Simulation summary

formula; case; functional; Y effective coordination number; average first-shell bond length of Y [angstrom]; Hf effective coordination number; average first-shell bond length of Hf [angstrom]; Zr effective coordination number; average first-shell bond length of Zr [angstrom]
Y/F co-substituted tetragonal Hf₀.₅Zr₀.₅O₂ of space group P42/nmc, with Y on 12.5% of cation sites and F on 6.25% of anion sites; stress-free, Hf₁₄Zr₁₄Y₄O₆₀F₄ SQS supercell, one configuration; r²SCAN+rVV10; 7.6; 2.306; 6.6; 2.136; 6.7; 2.151